First-principles data

Zr₂TiNb₃N₆ in P3m1, point defect Vac(N)⁰ (site 5 of 6), 48-atom cell; r2SCAN; mean outward shift of the defect site's first shell of neighbours 0.013 Å; largest shift of a host atom 0.118 Å
Ge₆C in R3m, point defect Vac(Ge)⁰ (site 8 of 12), 42-atom cell; r2SCAN; mean outward shift of the defect site's first shell of neighbours -0.394 Å; largest shift of a host atom 0.441 Å
Sr₂ZnGa₄Ge₃ in P4̄m2, point defect Vac(Ga)⁰ (site 3 of 3), 30-atom cell; r2SCAN; mean outward shift of the defect site's first shell of neighbours -0.027 Å; largest shift of a host atom 0.168 Å
La₂ScRh₄P₃ in P4̄m2, point defect Sc(Rh)⁰ (site 1 of 3), 30-atom cell; r2SCAN; mean outward shift of the defect site's first shell of neighbours 0.101 Å; largest shift of a host atom 0.120 Å
GaAl7P8 in P3m1, neutral P vacancy (site 2 of 8), 48-atom cell; r2SCAN; mean outward shift of the defect site's first shell of neighbours -0.164 Å; largest shift of a host atom 0.203 Å
Fe₃Co₄Ga in P4/mmm, point defect Vac(Fe)⁰ (site 3 of 3), 32-atom cell; r2SCAN; mean outward shift of the defect site's first shell of neighbours -0.004 Å; largest shift of a host atom 0.031 Å
Ca₅Ag in C2/m, point defect Vac(Ag)⁰, 36-atom cell; r2SCAN; mean outward shift of the defect site's first shell of neighbours 0.023 Å; largest shift of a host atom 0.164 Å
Hf₂Sn₃S₁₀ in P3̄m1, point defect Vac(Hf)⁰, 45-atom cell; r²SCAN+D3(BJ); mean outward shift of the defect site's first shell of neighbours -0.227 Å; largest shift of a host atom 0.915 Å
Pt₂CuZn in P4/mmm, point defect Zn(Pt)⁰, 32-atom cell; r2SCAN; mean outward shift of the defect site's first shell of neighbours -0.016 Å; largest shift of a host atom 0.085 Å
Pd4Sn in Fdd2, neutral Pd vacancy (12-fold site), 30-atom cell; r2SCAN; mean outward shift of the defect site's first shell of neighbours -0.045 Å; largest shift of a host atom 0.378 Å
SrCu₃Ge₂ in P6₃/mmc, point defect Vac(Cu)⁰ (7-fold site), 36-atom cell; r2SCAN; mean outward shift of the defect site's first shell of neighbours -0.129 Å; largest shift of a host atom 0.293 Å
ordered CaMg₁.₅Zn₀.₅ in P6₃/mmc, point defect Mg(Zn)⁰, 36-atom cell; r2SCAN; mean outward shift of the defect site's first shell of neighbours 0.094 Å; largest shift of a host atom 0.098 Å
W4IrCuAl10 in P4/mmm, neutral Cu-on-W antisite (site 2 of 3), 32-atom cell; r2SCAN; mean outward shift of the defect site's first shell of neighbours -0.027 Å; largest shift of a host atom 0.102 Å
Sr₆ZnIn in C2/m, point defect Vac(Sr)⁰ (12-fold site), 32-atom cell; r2SCAN; mean outward shift of the defect site's first shell of neighbours -0.078 Å; largest shift of a host atom 0.329 Å
TaNbRu6 in I4/mmm, neutral Ta vacancy, 32-atom cell; r2SCAN; mean outward shift of the defect site's first shell of neighbours -0.101 Å; largest shift of a host atom 0.149 Å
MnNi₆Zn in P4/mmm, point defect Vac(Ni)⁰ (site 2 of 2), 32-atom cell; r2SCAN; mean outward shift of the defect site's first shell of neighbours -0.017 Å; largest shift of a host atom 0.078 Å